When a (010)-oriented surface of ordered LiCl0.75Br0.25 (C2/m) (9.1 Å film) is calculated with PBEsol, the specific surface energy is 0.4 J m⁻².
When a (110)-oriented surface of thortveitite-type scandium pyrosilicate (15.1 Å film) is calculated with LDA, the specific surface energy is 1.2 J m⁻².
We ran PET-OMat-S (machine-learned potential) on a (010)-oriented surface of IrNiGeSi (Pmc21) (17.8 Å film) and found that its specific surface energy is 2.3 J m⁻².
We ran WC on a (11-20)-oriented surface of AgCu (R-3m) (8.3 Å film) (remark: doubtful: it includes the strain energy of another functional's geometry) and found that its specific surface energy is 1.5 J m⁻².
When the (110) surface of CaHF (F-43m) (7.7 Å film) is calculated with PBE, the specific surface energy is 0.5 J m⁻².
We ran PET-MAD-S 1.6 (machine-learned potential) on a (001)-oriented surface of Ta2MoSi6 (C222) (13.1 Å film) and found that its specific surface energy is 2.3 J m⁻².
We ran LDA on the (100) surface of FeNiB2 (Pmn21) (9.2 Å film) (remark: doubtful: it includes the strain energy of another functional's geometry) and found that its specific surface energy is 3.7 J m⁻².
When a (11-20)-oriented surface of copper chromium disulfide (R3m) (3.5 Å film) is calculated with PBE, the specific surface energy is 0.4 J m⁻².
When the (110) surface of Rb4HCl3 (P4/mmm) (9.7 Å film) is calculated with PBEsol, the specific surface energy is 0.1 J m⁻².
We ran PBEsol on a (100)-oriented surface of magnesium metasilicate (C2/m) (18.8 Å film) (remark: doubtful: it includes the strain energy of another functional's geometry) and found that its specific surface energy is 0.3 J m⁻².
When a (010)-oriented surface of CdMnZnTe3 (Imm2) (4.4 Å film) is calculated with PBEsol, the specific surface energy is 0.3 J m⁻².
When a (010)-oriented surface of ordered GeS0.2Te0.8 (Cm) (6.1 Å film) is calculated with PBEsol (remark: doubtful: it includes the strain energy of another functional's geometry), the specific surface energy is 0.5 J m⁻².
When the (101) surface of BeTa2 (I4/mcm) (9.4 Å film) is calculated with MACE-MPA-0 (machine-learned potential), the specific surface energy is 2.4 J m⁻².
When a (100)-oriented surface of platinum digermanide (Pnnm) (11.5 Å film) is calculated with PBE (remark: doubtful: it includes the strain energy of another functional's geometry), the specific surface energy is 1.5 J m⁻².
Experiment gives ZrO2 (amorphous) a mean surface energy of 0.5 J/m² (surface in air, drop solution calorimetry). We ran PBE on a (100)-oriented surface of ferroelectric orthorhombic zirconium(IV) oxide (5.3 Å film) (remark: doubtful: it includes the strain energy of another functional's geometry) and found that its specific surface energy is 1.1 J m⁻².
When the (010) surface of orthorhombic CsPbBr3 (Pnma) (9.1 Å film) is calculated with PET-OMat-S (machine-learned potential), the specific surface energy is 0.1 J m⁻².